According to MACE-MPA-0 (machine-learned potential), Rh5Pd2Zn (I4/mmm) has a lowest optical phonon at the zone centre (negative if imaginary) of 102.5 cm⁻¹.
At the GGA-PBEsol level, potarite (PdHg) (P4/mmm) (+4.5% shear strain between [100] and [001]) shows a lowest optical phonon at the zone centre (negative if imaginary) of 118.2 cm⁻¹.
At the PET-OMAD-S (machine-learned potential) level, Ge7Si (P-4m2) (+1% uniaxial strain along [100]) shows a lowest optical phonon at the zone centre (negative if imaginary) of 68.11 cm⁻¹.
At the PET-MAD-S 1.6+D3(BJ) (machine-learned potential) level, C5H4N2O3S2 (P-1) (at 0.5 GPa) (remark: doubtful: it relaxed to a cell whose proportions differ from the given one's by over 8%) shows a lowest optical phonon at the zone centre (negative if imaginary) of 65.25 cm⁻¹.